Computed values

We ran r²SCAN+rVV10 on Al substituting for Mg in Mg2LaPd [Cmcm] (1 in 12) and found that its substitution energy E_sub is -0.5 eV.
When Pt4Al5In [Cm] is calculated with r2SCAN, the N(E) within ~0.4 eV of EF is 0.181 states/eV per atom and the energy of mixing ΔE_mix (reference states: Pt2In3 and Pt2Al3, both in space group P-3m1) is 28.10 meV/atom.
When matlockite-type BaFCl is calculated with HSE06@PBE, the calculated maximum gap around the Fermi energy is 6.861 eV and the calculated energy gap between occupied and unoccupied states is 6.861 eV.
We ran HSE06 on a neutral Cr vacancy (VCr) in hexagonal CrB2 [P63/mmc] (48-site supercell, μ_Cr at the Cr-rich limit) (remark: doubtful: it includes the strain energy of another functional's geometry) and found that its E_f is 2.7 eV.
When tetragonal Y4InSe2S [I4/mmm] is calculated with HSEsol, the Debye temperature ΘD from the average sound velocity is 330.4 K.
When the (11-20) surface of KAuCl2 [P63/mmc] (12.4 Å film) is calculated with WC (remark: doubtful: it includes the strain energy of another functional's geometry), the surface energy σ is 0.1 J m⁻².
We ran HSE06 on the (010) surface plane of monoclinic Ca3Pd2Sn3 [C2/m] (thickness t = 6.9 Å) and found that its calculated band gap is 0.0 eV.
When tetragonal CaAu2GaAl [P4/nmm] is calculated with rev-vdW-DF2, the N(E) within ~0.2 eV of EF is 0.431 states/eV per atom.